## Fe3NiSi (P213)
DFT (r2SCAN) results
ħω_p (minimum over directions): 2.76 eV
ω_p (maximum over directions): 2.76 eV
plasma frequency for light polarized along a: 2.76 eV
plasma frequency along the b axis: 2.76 eV
unscreened plasma frequency along c: 2.76 eV
rms Fermi velocity: 2.19 10⁵ m/s

## Mn₃Ge₅ (P4̄n2, no. 118)
DFT (r2SCAN) results
ħω_p (minimum over directions): 1.86 eV
ω_p (maximum over directions): 2.38 eV
plasma frequency for light polarized along a: 1.86 eV
plasma frequency along the b axis: 1.86 eV
unscreened plasma frequency along c: 2.38 eV
rms Fermi velocity: 2.01 10⁵ m/s